DFT results

Ta3Re7 (space group P3m1), on the lattice of Mo3Re7 / DFT-PBEsol / average nearest-neighbour interatomic distance: 2.682 Å / ⟨dNN⟩ (Ta site, 12-fold coordination): 2.816 Å
Sb₂Se₂Te, 2D slab / LAK (remark: doubtful) / EA: 4.78 eV
tetragonal LiCuCl₂ (space group P4/mmm) / PBEsol+D3(BJ) / average volume per atom: 15.3 Å^3/atom
tetragonal BaCr₂As₂ (space group I4/mmm) / DFT-PBE / average volume per atom: 21.6 Å^3/atom
alpha-MoB, -1.6% biaxial strain in the (001) plane / DFT (LDA) / cell parameter a: 3.041 Å / lattice constant c: 17.02 Å / density ρ: 9.015 g cm⁻³ / average nearest-neighbour interatomic distance: 2.048 Å / minimum first-shell distance around B: 1.830 Å / maximum distance from B to its first-shell neighbors: 1.830 Å [expt.: unstrained MoB (MoB type, tetragonal, I41/amd): a = 3.105 Å; unstrained MoB (α, tetragonal, I41/amd): density 8.77 g/cm³ (theoretical density)]
orthorhombic HfWO₅ (space group Pmn2₁), at 8 GPa / TPSS / electron effective mass: 0.64 m_0
C, 2D slab, +1.5% biaxial strain in its plane / rSCAN (remark: doubtful) / electron work function: 4.46 eV
orthorhombic PdVSi₂ (space group Pmc2₁) / DFT-PBE / density ρ: 6.130 g cm⁻³ / average nearest-neighbour interatomic distance: 2.459 Å / cell parameter a: 3.096 Å / cell parameter along the b axis: 6.547 Å / lattice constant c: 5.706 Å / ⟨dNN⟩ (V site, 10-fold coordination): 2.684 Å
tetragonal Cs₄LiFeBr₈ (space group P4/mmm), +3% biaxial strain in the (001) plane / DFT-PBEsol / magnetic moment per atom: 0.21 Bohr magnetons per atom
Bi₂SeTe₂, 2D slab / HSEsol / E_vac − E_VBM: 5.85 eV
wurtzite AlN (space group P6₃mc) / DFT-PBE / formation energy from the elements: -1.39 eV/atom [expt.: formation enthalpy -318 kJ/mol (hexagonal, 298 K)]
cubic Cs₂NaYCl₆ (space group Fm3̄m) / DFT-r2SCAN / electron effective mass: 1.38 m_0
trigonal Sn₂Ge₃Pb₃ (space group P3m1) / DFT-PBE / average volume per atom: 34.0 Å^3/atom
tetragonal ordered FeS₀.₅Se₀.₅ (space group P4/nmm), +3% biaxial strain in the (001) plane, other dimensions held / rev-vdW-DF2 (remark: doubtful) / calculated band gap: 0.00 eV
rhombohedral Mn₄Fe₈GeSi₃ (space group R3m) / DFT-PBE / average volume per atom: 11.1 Å^3/atom
cubic NbTiIr₄ (space group F4̄3m) / PET-MAD-S 1.6 (machine-learned potential) (remark: without LO-TO splitting) / highest phonon wavenumber at q = 0 (without LO–TO splitting): 295 cm^-1